Calculated properties

formula & symmetry & system & functional & remark & result \\
\hline
monoclinic La2PtSi2 & C2/m, no. 12 & neutral V(Pt), 30-atom cell & BEEF-vdW & - & D(E) averaged from about 0.4 eV below to about 0.4 eV above EF 0.710 states/eV per atom \\
PdIn & P6/mmm & Cd substituting for In (site 2 of 2), 1 in 18 & HSE12s & - & D(E) averaged from about 0.4 eV below to about 0.4 eV above EF 0.353 states/eV per atom \\
orthorhombic Ge2Sc7Te2 & Imm2, no. 44 & neutral Te(Ge), 33-atom cell & HSEsol & - & D(E) averaged from about 0.4 eV below to about 0.4 eV above EF 0.615 states/eV per atom \\
γ′-Co3Ta & - & Al(Ta), 1 in 8 & PBEsol & - & D(E) averaged from about 0.4 eV below to about 0.4 eV above EF 1.218 states/eV per atom \\
hexagonal Sn4Zr5 & P63/mcm, no. 193 & Nb(Zr) (7-fold site), 1 in 20 & PBEsol & - & D(E) averaged from about 0.4 eV below to about 0.4 eV above EF 0.562 states/eV per atom \\
hexagonal Au2Nb & P6/mmm, no. 191 & Pt(Au), 5.56% Pt & AM05 & - & D(E) averaged from about 0.4 eV below to about 0.4 eV above EF 0.341 states/eV per atom \\
tetragonal AuV & P4/nmm, no. 129 & - & r²SCAN+D3(BJ) & - & D(E) averaged from about 0.4 eV below to about 0.4 eV above EF 1.037 states/eV per atom \\
Cu5Si & Cm & Zn substituting for Si, 1 in 6 & r2SCAN & - & D(E) averaged from about 0.4 eV below to about 0.4 eV above EF 0.276 states/eV per atom \\
rhombohedral Mg4N8Ta3Ti & R-3m, no. 166 & neutral V(Mg) (site 2 of 2), 32-atom cell & r2SCAN & - & D(E) averaged from about 0.4 eV below to about 0.4 eV above EF 0.253 states/eV per atom \\
monoclinic PdPtSe3Te & Pc, no. 7 & neutral Pd(i), 24-atom cell & optB88-vdW & - & D(E) averaged from about 0.4 eV below to about 0.4 eV above EF 0.384 states/eV per atom \\
cubic trichromium silicide & Pm-3n, no. 223 & In(Si), 1 in 8 & HLE17 & - & D(E) averaged from about 0.4 eV below to about 0.4 eV above EF 0.808 states/eV per atom \\
Nb3S4 & P63/m & Sb substituting for Nb, 1 in 12 & GFN1-xTB (tight binding) & - & D(E) averaged from about 0.4 eV below to about 0.4 eV above EF 0.797 states/eV per atom \\
tetragonal N7Ti2Zr5 & I4/mmm, no. 139 & Ta(Zr) (site 2 of 3), 10% Ta & PBEsol & - & D(E) averaged from about 0.4 eV below to about 0.4 eV above EF 0.391 states/eV per atom \\
IrPt4 & I4/m & - & vdW-DF2 & - & D(E) averaged from about 0.4 eV below to about 0.4 eV above EF 1.667 states/eV per atom \\
V2P & Pnma & Nb substituting for V (13-fold site), 6.25% Nb & PBEsol & - & D(E) averaged from about 0.4 eV below to about 0.4 eV above EF 0.805 states/eV per atom \\
SrCo3Ge2 & P6/mmm & As substituting for Ge, 1 in 12 & r2SCAN & - & D(E) averaged from about 0.4 eV below to about 0.4 eV above EF 0.702 states/eV per atom \\
MgHfBi & I4/mmm & Mo substituting for Hf, 1 in 10 & LDA & - & D(E) averaged from about 0.4 eV below to about 0.4 eV above EF 0.452 states/eV per atom \\
monoclinic Mo11Ti & C2/m, no. 12 & Hf(Mo) (site 4 of 5), 1 in 33 & PBEsol & - & D(E) averaged from about 0.4 eV below to about 0.4 eV above EF 0.570 states/eV per atom \\
tetragonal ordered SrZn2In0.5Al1.5 & P-4m2, no. 115 & neutral Al(Zn) (site 1 of 3), 30-atom cell & PBEsol & - & D(E) averaged from about 0.4 eV below to about 0.4 eV above EF 0.356 states/eV per atom \\
monoclinic Cu2Ga9Sc3 & C2/m, no. 12 & Zr(Sc) (next to 2 Cu and 10 Ga), 1 in 6 & PBEsol & - & D(E) averaged from about 0.4 eV below to about 0.4 eV above EF 0.324 states/eV per atom \\
Ta2NbN3 & Amm2 & - & r2SCAN & doubtful: the average over energy may be far from the value at the Fermi level itself, and can even change the other way & D(E) averaged from about 0.4 eV below to about 0.4 eV above EF 0.061 states/eV per atom \\
orthorhombic Cu2Ga3Sc3 & Cmcm, no. 63 & Hf(Sc) (next to 4 Cu, 7 Ga and 4 Sc), 1 in 18 & HLE17 & - & D(E) averaged from about 0.4 eV below to about 0.4 eV above EF 0.792 states/eV per atom \\
tetragonal AuLa2Ni4Sb3 & P-4m2, no. 115 & Cd(Au), 1 in 4 & PBEsol & - & D(E) averaged from about 0.4 eV below to about 0.4 eV above EF 0.582 states/eV per atom \\
BaAg2BiAs & P4/nmm & Sr substituting for Ba, 1 in 8 & HSE06 & - & D(E) averaged from about 0.4 eV below to about 0.4 eV above EF 0.207 states/eV per atom \\
monoclinic ordered Hf0.5Ti0.5NbO4 & C2, no. 5 & neutral V(O) (next to 1 Hf and 2 Nb), 36-atom cell & PBEsol & - & D(E) averaged from about 0.4 eV below to about 0.4 eV above EF 0.548 states/eV per atom; spin polarisation in the vicinity of the Fermi level 32.87 %; total magnetic moment per cell 2.594 μ_B; maximum spin magnetic moment on a single atom 0.409 μ_B \\
tetragonal Ag2Pd9Pt & P4/mmm, no. 123 & neutral Ag(Pd) (site 2 of 4), 24-atom cell & HSE06 & - & D(E) averaged from about 0.4 eV below to about 0.4 eV above EF 0.868 states/eV per atom \\
tetragonal Al3Pt12W & P4/mmm, no. 123 & Pb(Al) (site 1 of 2), 1 in 6 & PBEsol & - & D(E) averaged from about 0.4 eV below to about 0.4 eV above EF 0.497 states/eV per atom \\
rhombohedral AsBa4 & R-3m, no. 166 & Rb(Ba) (12-fold site), 1 in 28 & HSE06 & - & D(E) averaged from about 0.4 eV below to about 0.4 eV above EF 0.868 states/eV per atom \\
trigonal ordered Hf0.5Ti1.5AlC & P3m1, no. 156 & - & r²SCAN+SOC & - & D(E) averaged from about 0.4 eV below to about 0.4 eV above EF 0.352 states/eV per atom \\
hexagonal Pb3Zr5 & P63/mcm, no. 193 & Sn(Pb), 1 in 12 & PBEsol & - & D(E) averaged from about 0.4 eV below to about 0.4 eV above EF 0.706 states/eV per atom \\
cubic AgPd4Sr & F-43m, no. 216 & Cd(Ag), 25% Cd & PBEsol & - & D(E) averaged from about 0.4 eV below to about 0.4 eV above EF 0.617 states/eV per atom \\
orthorhombic AgCuMoPd5 & Fmm2, no. 42 & - & r2SCAN & - & D(E) averaged from about 0.4 eV below to about 0.4 eV above EF 0.710 states/eV per atom; enthalpy of mixing ΔH_mix from the I4/mmm end members MoPd5Ag2 and MoPd5Cu2 20.47 meV/atom \\